Calculations on an O atom (bonded to 2 In and 2 Zn; to 2 In, 1 Ga and 1 Zn without the defect; 3.61 Å from the defect) at an O vacancy (charge 0; the missing O was bonded to 2 Ga and 1 Zn; nearest metals Zn at 1.5 Å, Ga at 1.5 Å, Ga at 2.6 Å, In at 3.3 Å and In at 3.8 Å) in amorphous InGaZnO4 of low density (5.24 g/cm³) with LAK on r2SCAN geometries (remark: such values missed their lab check; a learned potential made the glass; includes a lasting rearrangement of the glass) yield a ¹⁷O QCC (C_Q) of 2.67 MHz. Calculations on the 40 In atoms in amorphous In-Ga-Zn oxide (In:Ga:Zn = 5:1:3) (defect-free, quenched sample 4) with r2SCAN (remark: not checked against measurements; a learned potential made the glass) yield a width (standard deviation) of the distribution of initial-state 1s shifts over indium atoms of 0.23 eV, a lowest initial-state In 1s core-level shift (CLS) with respect to the mean binding energy of -0.47 eV and a largest upward shift of the In 1s core-level binding energy from its site-averaged value (initial-state model) of 0.41 eV. Calculations on a vacancy on the P sublattice of zinc blende GaP (q = +1, without phonon-carrier scattering) with HSE06 (partly with r2SCAN force constants) + T-matrix and Boltzmann transport (remark: the same calculation in r2SCAN missed its lab check on dopants that give free carriers; the defect's scattering is probably a little low; a lower structure may have been missed; this charge state may not be the stable one; rough, as an atom is too loosely held to be harmonic) yield a κph (T = 300 K, n_def = 1 × 10¹⁷ cm⁻³) of 112 W/mK, a phonon thermal conductivity at 300 K and a defect density of 1 × 10¹⁸ cm⁻³ of 97.0 W/mK, a κ_lat(300 K) at a defect concentration of 1×10¹⁹ cm⁻³ of 59.0 W/mK and a lattice thermal conductivity (LTC) with 1 × 10^20 defects/cm^3 at T = 300 K of 24.7 W/mK. Calculations on HBr on Si-terminated Mo₅Si₃(110) with RPBE//rev-vdW-DF2 (remark: the same calculation in rev-vdW-DF2 missed its lab check) yield an adsorption energy (negative values indicate binding) of 0.08 eV. With r2SCAN, we obtain for an O atom (bonded to 3 In and 1 Ga; to 2 In and 1 Ga without the defect; 3.07 Å from the defect) at an O vacancy holding one H (charge +1; as H on metal; the missing O was bonded to 1 In, 1 Ga and 1 Zn; nearest metals Zn at 1.8 Å, Ga at 2.0 Å, In at 2.7 Å, Zn at 3.3 Å and Zn at 3.4 Å) in amorphous phase of In-Ga-Zn-O with 5:1:6 cation stoichiometry (remark: not checked against measurements; a learned potential made the glass; without the cell's charged background, about 0.2 eV higher per unit of positive charge; with the core hole its sign may differ) an O 1s XPS binding energy shift (initial-state approximation) referenced to the mean of all O sites in the defect-free film of 0.04 eV and an O 1s BE shift (initial state only, same atom, defective minus pristine) of 0.16 eV. Calculations on the gas-phase protolysis Ni(acac)2 + CH3OH → Ni(CH3O)(acac) + Hacac (Hacac: acetylacetone (enol), acac: acetylacetonate) with r2SCAN-D4//ωB97X-D3(BJ) (remark: the same calculation in ωB97M-V missed its lab check on transition metals' reaction enthalpies; a ground state's spin is unsure) yield a ΔrH(298 K) of 94.6 kJ mol⁻¹. Calculations on the reaction Cu* + Hhfac(g) → Cu vacancy holding 1 H + Cu(hfac)(g) at a top Cu atom (originally bonded to 1 O) on clean Cu₂O(111) (1.24 nm² surface cell) with rev-vdW-DF2//r2SCAN+rVV10 (remark: r2SCAN+rVV10 missed its lab check on which materials etch; its electronic state is in doubt) yield an energy change of the overall reaction per etched atom of 1.33 eV. Calculations on an ordered monolayer of the thiol C12H26S (R-SH → RS* + ½ H2, R = dodecyl) on pristine Cu(111) (coverage 5.21 molecules nm⁻², 2 per surface cell) with r2SCAN+rVV10 on rev-vdW-DF2 geometries (remark: not checked against measurements; without the metal adatoms that real thiolates bind) yield an average reaction energy per adsorbate (uncoated surface and gas as reference, negative = favourable) of -2.32 eV. Calculations on TaMoN in P4/nmm with r2SCAN (remark: not checked against measurements; the lattice has imaginary phonons at 295 K in one or more functionals) yield a ρ₀λ product along a (constant mean free path approximation) of 9.29 ×10⁻¹⁶ Ω m², a resistivity–mean free path product for transport along c, constant-λ approximation of 81.1 ×10⁻¹⁶ Ω m² and a (ρ₀λ)_avg, average over transport directions, constant mean free path of 13.2 ×10⁻¹⁶ Ω m². Calculations on the electron-attachment-induced fragmentation of vapor-phase IrH₂Cl₂ into IrH₂Cl⁻ and neutral Cl with CCSD(T)//ωB97X-D3(BJ) (remark: not checked against measurements) yield a thermochemical reaction threshold ΔE(0 K) of 0.80 eV. Calculations on chlorine substituting for oxygen in amorphous indium gallium oxide with In:Ga = 1:5 (charge -1, as a chloride ion, with two electrons trapped near it, with Cl bonded to Ga at 2.41 Å, Ga at 2.46 Å, In at 2.59 Å) with r2SCAN (remark: a learned potential made the glass) yield a wavenumber of the highest harmonic normal mode of the defect in a frozen host of 260 cm⁻¹ and an atoms-in-molecules (AIM) charge on that chlorine atom of -0.64 e. With r2SCAN, we obtain for SrCu in P6₃/mmc (remark: without dispersion, so weakly bound layers or chains may lie too far apart) an a-axis length of 4.295 Å and a c of 15.625 Å. Calculations on the reaction C3H9OSi* + H* → C3H10OSi at a full inhibitor layer of hexamethyldisilazane (bound by SiMe3(NHSiMe3) + H* → SiC3H9* + SiC3H11N; 2.7 per nm²) on amorphous Al2O3 with 7.2 OH per nm² (1.11 nm² cell) with rev-vdW-DF2//r2SCAN+rVV10 (remark: r2SCAN+rVV10 missed its lab check on layers' densities and losses; one patch of a glass that a learned potential made; the slab has a lower form) yield a reaction barrier of 0.38 eV, a heat of reaction at the DFT energy level (ΔE), to adsorbed products of 0.22 eV, a reaction energy including product desorption of 1.17 eV and a by-product desorption energy of 0.95 eV. Calculations on Fd-3m Ge_(1−x)P_x with x = 1.85% (8.1×10²⁰ substitutional P atoms per cm³) (neutral dopants in a periodic supercell, undoped r2SCAN lattice parameters, without SOC, CBM taken at L) with r2SCAN (remark: the same calculation in HSE06 missed its lab check; the Fermi level is uncertain; the sampled k-points may miss some valleys) yield a height of the Fermi level above the valence band top of 0.841 eV and a shift of the absorption edge to higher energy of 0.481 eV. Calculations on an O atom (neighbours Zn at 1.91 Å (which has 3 O), Zn at 1.93 Å (4 O), Zn at 2.00 Å (4 O), Zn at 2.01 Å (3 O); 3.84 Å from the defect) at an O vacancy holding one H (charge 0; as H on metal; the missing O was bonded to 1 Ga and 3 Zn; nearest metals Zn at 1.8 Å, Ga at 1.9 Å, Zn at 2.2 Å, Zn at 2.7 Å and Zn at 3.5 Å) in amorphous phase of In-Ga-Zn-O with 1:3:6 cation stoichiometry with LAK on r2SCAN geometries (remark: a learned potential made the glass; it may ionize in a larger cell; this form is never the stable one in HSE06) yield a s-channel spin population in the atom's projector augmented-wave sphere of 0.010 electrons and a p component of the local spin magnetization in the PAW sphere of 0.068 electrons. With r2SCAN, we obtain for Ce-substituted Pca2₁ Hf₀.₅Zr₀.₅O₂, 12.5% of cation sites ((001) film, -2% biaxial strain, one Hf₁₄Zr₁₄Ce₄O₆₄ SQS) (remark: not checked against measurements) an εr^S (static, mean) of 24.5, a κ along the surface normal of the film (static, fixed strain) of 27.3, an average high-frequency dielectric constant ε∞ of 5.15, a low-frequency dielectric constant along [100], the long axis, at constant strain of 21.2, a static dielectric tensor component ε22 at constant strain of 25.0 and a static dielectric constant along the polar c axis at fixed strain of 27.3. Calculations on a Ti substitutional on Si in 3C-SiC in F-43m (ground-state configuration in each charge state) with HSE06 (remark: not checked against measurements) yield a triply degenerate eigenvalue of the elastic dipole tensor (q = 0, > 0 for dilatation of the crystal) of 7.6 eV. With DD-PBE0, we obtain for oxygen vacancy (V_O) in amorphous indium gallium oxide with In:Ga = 1:2 (Δμ = 0 relative to ½O₂, EF = CBM, sample 8 with 180 atoms) (remark: a learned potential made the glass; not checked against measurements; corrected for the glass's own relaxation; a lower path may be missing) a combined formation (lowest) and long-range migration energy, E_f + Eb, in the +2 charge state of 5.01 eV. Calculations on the reaction Mo(NMe2)4 → C8H23MoN4* + H* (by C-H scission; Mo(NMe2)4 = tetrakis(dimethylamido)molybdenum) at a full inhibitor layer of (dimethylamino)trimethylsilane (bound by SiMe3(NMe2) → SiC5H14N* + ½ H2; 2.0 per nm²) on bare W(110) (1.48 nm² cell) with r2SCAN+rVV10 (remark: not checked against measurements; a product has no bond to the surface, and might desorb) yield a reaction energy to the adsorbed products, relative to the separated reactants of -0.85 eV. Calculations on layered hexagonal (held flat) GaN with Zn on 8.33% of the cation sites and Hf on 8.33% of the cation sites (stress-free, one quasi-random Ga40Zn4Hf4N48 cell) with LDA (remark: not checked against measurements) yield an E − Ewz of 358.0 meV per formula unit. With B2GP-PLYP-D3(BJ)//ωB97X-D3(BJ), we obtain for the gas-phase dissociative electron attachment e⁻ + Hf(vinyl)Cl3 → Hf(vinyl)Cl2⁻ + Cl (remark: not checked against measurements) a thermochemical reaction threshold ΔE(0 K) of 3.96 eV. With HSE06, we obtain for the vacancy–Fe complex (V_N–Fe_Ga) in wurtzite GaN in P6₃mc (charge +2, spin 2, about Cs symmetry, nucleus: Ga with 4 N at 1.94 to 1.96 Å, 3.09 Å from the atom with the most spin, mean of 2 alike) (remark: the isotropic part lacks core polarization) a ⁶⁹Ga A-tensor eigenvalue of least magnitude of 6.34 MHz, an intermediate-magnitude principal value of the ⁶⁹Ga hyperfine tensor of 7.20 MHz and a ⁶⁹Ga A-tensor eigenvalue of largest magnitude of 10.1 MHz. Calculations on the gas-phase dissociation SnMe(NH2)2⁻ → Sn(NH2)2⁻ + CH3 with ωB97M-V//ωB97X-D3(BJ) (remark: not checked against measurements) yield a dissociation energy at 0 K of 2.60 eV. Calculations on a surface O atom (bonded to 2 Si; 2.3 Å below the surface's top heavy atom; one of 7 alike) of hydroxylated α-quartz SiO₂(0001) (9.7 geminal OH/nm²) with r2SCAN+rVV10 yield an O-Si bond length (min) of 1.61 Å and a distance from O to its farthest bonded Si neighbor of 1.62 Å.